Formula  Space group  Case  Theory  Electron affinity χ [eV]
vanadium titanium oxide V2Ti2O7  P-1  (010) slab, 5.0 Å film  HSE  3.47
Mg2ZnS2Se  Cmc21  (110) surface, 18.0 Å film  vdW-DF-cx  3.39
potassium cadmium fluoride KCd2F5  Immm  (100) slab, 3.5 Å film  HSE  2.67
GeSi3  I-42d  (110) surface, 11.6 Å film, hydrogen-capped  HSE  3.38
CaTl2Br4  C2/m  (100) surface, 12.2 Å film  HSE  2.48
hafnium tin oxide HfSnO4  P2/c  (010) slab, 11.5 Å film  HSE  3.62
NaAlF4  Cmcm  (110) surface, 10.6 Å film  GGA-PBEsol  1.92
Pb7S2Se2Te3(110) slab  P-1  8.5 Å film  HISS+SOC  4.12
Ag2CdGeSe3Te(010) slab  Cm  4.2 Å film  GGA-PBEsol  4.03
ordered InSe0.5S0.5  -  2D form  GGA-PBEsol  4.39
YHOSe(100) slab  P21/m  20.6 Å film  DFT-LDA  3.34
Rb2TiCl4Br2(101) slab  I4/mmm  11.7 Å film  MGGAC  4.60
Na2AgPO4(100) slab  I-42m  12.1 Å film  r²SCAN  3.86
GaAl4PAs4  Cm  (010) surface, 6.0 Å film  HISS  4.88
BaLaNO(11-20) slab  R3m  7.5 Å film  r2SCAN+rVV10  1.10
Y2SSeH2(11-20) slab  P-3m1  5.6 Å film  SG4  3.00